Calculated properties

1. parallel bilayer of CdI2-type CaCl2 on InSe in AbbA CaB stacking, sites labeled bottom to top, uppercase for anions and lowercase for cations, strained to the same lattice parameter: optB86b-vdW (remark: not checked against measurements; sensitive to the choice of valence shells) E − E(AbbA BcA) -6.00 meV per unit cell, interlayer distance between facing atomic planes 3.009 Å
2. a parallel bilayer of HfSe2 on GaSe in AbbA CaB stacking, sites lettered from the bottom, anions in capitals, strained to a common lattice: optB86b-vdW (remark: not checked against measurements; sensitive to the choice of valence shells) E − E(AbbA BcA) 13.58 meV per unit cell, interlayer distance between facing atomic planes 3.208 Å
3. AbbA CaB stacking configuration of the parallel ZrSe₂-on-GaSe bilayer, sites labeled bottom to top, uppercase for anions and lowercase for cations, strained to the same lattice parameter: r2SCAN+rVV10 (remark: not checked against measurements) E − E(AbbA BcA) 13.93 meV per unit cell, interlayer distance between facing atomic planes 3.260 Å, dipole potential step (upper vacuum relative to lower vacuum) 7.8 mV, wavenumber of the rigid-layer shear mode 11.4 1/cm, rigid-layer breathing mode frequency 26.9 1/cm, sheet density of electrons donated by the lower layer to the upper layer -0.33 ×10¹² cm⁻²
4. a parallel bilayer of PtS2 on GaS midway between AbbA BcA and AbbA CaB stacking, sites lettered from the bottom, anions in capitals, strained to a common lattice: optB86b-vdW (remark: not checked against measurements; sensitive to the choice of valence shells) E − E(AbbA BcA) 19.24 meV per unit cell, interlayer distance between facing atomic planes 3.115 Å
5. parallel bilayer of CdI2-type PbCl2 on InSe with its upper layer shifted 7/12 of the cell's long diagonal from AbbA AbC stacking, sites lettered from the bottom, anions in capitals, strained to a common lattice, AbbA BcA is at 1/3: r2SCAN+rVV10 (remark: not checked against measurements) E − E(AbbA BcA) 5.85 meV per unit cell, interlayer distance between facing atomic planes 3.067 Å, dipole potential step (upper vacuum relative to lower vacuum) 34.2 mV
6. a parallel bilayer of SnS2 on GaSe in AbbA CaB stacking, sites lettered from the bottom, anions in capitals, strained to a common lattice: rev-vdW-DF2 (remark: not checked against measurements; sensitive to the choice of valence shells) E − E(AbbA BcA) 7.16 meV per unit cell, interlayer distance between facing atomic planes 3.086 Å